Computed values

In2GaBP3Sb in Amm2, No. 38; r²SCAN+SOC (remark: doubtful); electron effective mass: 0.21 electron masses
AgZnVS3O in P1, No. 1; BLYP; electron effective mass: 0.76 electron masses
RbScZnBr3Cl3 in P1; DFT-PBEsol (remark: doubtful); electron effective mass: 1.34 electron masses
CdHg2Zn3Te6 in Pmm2; DFT (r2SCAN); electron effective mass: 0.06 electron masses
ordered SrSiAs1.5P0.5 in C2, No. 5; hybrid DFT (HSE06) (remark: doubtful); electron effective mass: 0.38 electron masses
InGaAl4N3P3 in Cm, No. 8; DFT (r2SCAN); electron effective mass: 0.26 electron masses
BiSb3Se6 in Pm, No. 6; HSE06+D3(BJ) (remark: doubtful: the gap is so narrow that the bands may be inverted); electron effective mass: 0.12 electron masses
ordered Cs0.5K0.5HCl2 in I422, No. 97; r²SCAN+SOC; electron effective mass: 0.45 electron masses
CsLiSnCl6 in P312, No. 149; DFT (r2SCAN); electron effective mass: 1.25 electron masses
In5ScN6 in P31m, No. 157; hybrid DFT (HSE06); electron effective mass: 0.18 electron masses
YTlGeBr6 in P312, No. 149; DFT-PBEsol; electron effective mass: 0.89 electron masses
Ba2GaVO6 in Fm-3m, No. 225; hybrid DFT (HSE06); electron effective mass: 1.64 electron masses
Rb2IBrF2 in Cmcm, No. 63; AM05; electron effective mass: 0.90 electron masses
Be2HgZnSe4 in Cm; EV93; electron effective mass: 0.17 electron masses
BaMgTe2 in R3m, No. 160; DFT-PBEsol (remark: doubtful); electron effective mass: 0.52 electron masses
ordered Ga0.75Al0.25P0.25Sb0.75 in Cm, No. 8; DFT (r2SCAN); electron effective mass: 0.19 electron masses